r2SCAN with HSE06 band edges predicts that Ti on Al's site in Al2SiO5 in Pnnm (site 4e at 0 0 0.24, in the growth that favours it most) has a formation energy with Fermi level at valence band top (charge +1) of -3.20 eV, a formation energy with Fermi level at valence band top (charge 0) of 0.75 eV, a formation energy with Fermi level at valence band top (charge -1) of 6.76 eV and a formation energy with Fermi level at valence band top (charge -2) of 14.12 eV.
r2SCAN with HSE06 band edges predicts that a hydrogen interstitial in Ag$_2$HgGeS$_4$ in I$\bar{4}$2m, tetragonal (in the growth environment that most promotes this defect) has a formation energy with Fermi level at valence band top (charge +1) of 0.20 eV, a formation energy with Fermi level at valence band top (charge 0) of 1.42 eV and a formation energy with Fermi level at valence band top (charge -1) of 3.30 eV.